DFT results

| formula | space group | theory | V/N [A^3/atom] |
|---|---|---|---|
| CuIn2PSe2 | I-4m2 | HSE06+D3 | 24 |